{"formula": "GeSi2C2Sn", "sg": "I-4m2", "case": "(100) surface, 3.5 Å film", "xc": "WC", "remark": "doubtful: it includes the strain energy of another functional's geometry", "surface energy [J/m²]": 0.9}
{"formula": "cubic intermetallic Mn₃Al", "sg": "Fm-3m", "case": "(110) facet, 4.0 Å film", "xc": "DFT (LDA)", "remark": "not the ground state; doubtful: it includes the strain energy of another functional's geometry", "surface energy [J/m²]": 2.6}
{"formula": "orthorhombic SnSiO₄", "sg": "Cmmm", "case": "(010) facet, 13.0 Å film", "xc": "DFT-PBEsol", "remark": "doubtful: it includes the strain energy of another functional's geometry", "surface energy [J/m²]": 1.3}
{"formula": "MnP-type zirconium monotelluride", "case": "(001) facet, 7.0 Å film", "xc": "DFT (LDA)", "remark": "doubtful: it includes the strain energy of another functional's geometry", "surface energy [J/m²]": 1.0}
{"formula": "tetragonal TiVO₄ (titanium vanadium oxide)", "sg": "P-42₁m", "case": "(100) facet, 6.8 Å film", "xc": "WC", "remark": "doubtful: it includes the strain energy of another functional's geometry", "surface energy [J/m²]": 0.9}
{"formula": "tetragonal bismuth oxytelluride (Bi₂O₂Te)", "sg": "I4/mmm", "case": "(101) facet, 7.6 Å film", "xc": "DFT-PBEsol", "surface energy [J/m²]": 0.5}
{"formula": "perovskite barium zirconium sulfide", "sg": "Pnma", "case": "(001) facet, 10.5 Å film", "xc": "PET-OMat-S (machine-learned potential)", "remark": "doubtful: a label or description may not fit the structure that was computed", "surface energy [J/m²]": 0.5}
{"formula": "hexagonal intermetallic ZrTi₂", "sg": "P-6m2", "case": "(11-20) facet, 9.4 Å film", "xc": "DFT-r2SCAN", "surface energy [J/m²]": 2.0}
{"formula": "trigonal MgZn₅O₆ (magnesium zinc oxide)", "sg": "P31m", "case": "(10-10) facet, 9.9 Å film", "xc": "rigid-ion Morse (force field)", "surface energy [J/m²]": 1.3}
{"formula": "hcp Pd", "sg": "P63/mmc", "case": "(10-10) surface, 9.4 Å film", "xc": "DFT-r2SCAN", "surface energy [J/m²]": 1.5, "experiment": "Pd (fcc, Fm-3m): mean surface energy 2.1 J/m²"}
{"formula": "cubic aluminum nitride (AlN)", "sg": "F-43m", "case": "(110) facet, 6.2 Å film", "xc": "MACE-MPA-0+D3(BJ) (machine-learned potential)", "surface energy [J/m²]": 2.6}
{"formula": "hexagonal cadmium selenide", "case": "(10-10) facet, 7.5 Å film", "xc": "PET-OMat-S (machine-learned potential)", "surface energy [J/m²]": 0.2}
{"formula": "rhombohedral thallium arsenic selenide (Tl₃AsSe₃)", "sg": "R3m", "case": "(11-20) facet, 4.9 Å film", "xc": "MACE-MPA-0 (machine-learned potential)", "surface energy [J/m²]": 0.1}
{"formula": "CsCl-type thallium iodide", "sg": "Pm-3m", "case": "(110) facet, 11.9 Å film", "xc": "DFT-PBEsol", "surface energy [J/m²]": 0.1}
{"formula": "tetragonal intermetallic NbNiAl₂", "sg": "I-4m2", "case": "(100) facet, 5.7 Å film", "xc": "PET-OMat-S (machine-learned potential)", "surface energy [J/m²]": 1.8}
{"formula": "Pb4S3Se", "sg": "R-3m", "case": "(10-10) surface, 3.6 Å film", "xc": "DFT-PBEsol", "surface energy [J/m²]": 0.5}
{"formula": "rhombohedral ZnHgTe₂ (zinc mercury telluride)", "sg": "R3m", "case": "(11-20) facet, 9.1 Å film", "xc": "SevenNet-l3i5 (machine-learned potential)", "surface energy [J/m²]": 0.1}
{"formula": "tetragonal Cd₃SSe₂", "sg": "I-4m2", "case": "(100) facet, 6.5 Å film", "xc": "DFT-PBE", "surface energy [J/m²]": 0.3}
{"formula": "monoclinic intermetallic MoFeAl₆", "sg": "C2/m", "case": "(010) facet, 5.5 Å film", "xc": "SevenNet-l3i5 (machine-learned potential)", "surface energy [J/m²]": 1.5}
{"formula": "ThSb", "sg": "Fm-3m", "case": "(001) surface, 18.9 Å film", "xc": "DFT-PBEsol", "surface energy [J/m²]": 0.7}
{"formula": "rhombohedral SnPbSSe", "sg": "R3m", "case": "(11-20) facet, 4.2 Å film", "xc": "DFT (LDA)", "remark": "doubtful: it includes the strain energy of another functional's geometry", "surface energy [J/m²]": 0.4}
{"formula": "rhombohedral arsenic", "case": "(11-20) facet, 5.7 Å film", "xc": "PET-OMAD-S (machine-learned potential)", "surface energy [J/m²]": 0.7}
{"formula": "CdS", "sg": "P63/mmc", "case": "(10-10) surface, 13.2 Å film", "xc": "DFT-PBEsol", "surface energy [J/m²]": 0.6}
{"formula": "tetragonal HZO (HfZrO₄)", "sg": "I4₁/a", "case": "(110) facet, 7.1 Å film", "xc": "PET-MAD-S 1.6 (machine-learned potential)", "surface energy [J/m²]": 1.2}
{"formula": "tetragonal TiIrO₄ (titanium iridium oxide)", "sg": "I-4m2", "case": "(100) facet, 5.8 Å film", "xc": "SevenNet-0 (machine-learned potential)", "surface energy [J/m²]": 0.7}
{"formula": "rhombohedral ZrVC₂ (zirconium vanadium carbide)", "sg": "R-3m", "case": "(10-10) facet, 4.5 Å film", "xc": "MACE-MPA-0 (machine-learned potential)", "surface energy [J/m²]": 3.0}
{"formula": "Ni2AuSn", "sg": "Cmcm", "case": "(001) surface, 8.6 Å film", "xc": "DFT-PBE", "remark": "doubtful: it includes the strain energy of another functional's geometry", "surface energy [J/m²]": 0.9}
{"formula": "orthorhombic lithium tantalate (LiTaO₃)", "sg": "Cmcm", "case": "(010) facet, 7.5 Å film", "xc": "DFT-PBE", "remark": "doubtful: it includes the strain energy of another functional's geometry", "surface energy [J/m²]": 3.1}
{"formula": "galena (lead sulfide)", "case": "(001) facet, 5.9 Å film", "xc": "DFT-PBEsol", "surface energy [J/m²]": 0.2}
{"formula": "orthorhombic In₂GaTe₃ (indium gallium telluride)", "sg": "Immm", "case": "(100) facet, 4.3 Å film", "xc": "DFT (LDA)", "surface energy [J/m²]": 0.4}
{"formula": "zincblende zinc selenide", "sg": "F-43m", "case": "(110) facet, 8.0 Å film", "xc": "DFT-PBE", "remark": "doubtful: it includes the strain energy of another functional's geometry", "surface energy [J/m²]": 0.3, "experiment": "surface energy 0.6 J/m² ((110) face, fracture energy, fracture experiments)"}
{"formula": "cubic intermetallic Ni₂AuBi", "sg": "Fm-3m", "case": "(110) facet, 8.9 Å film", "xc": "DFT-PBEsol", "surface energy [J/m²]": 0.8}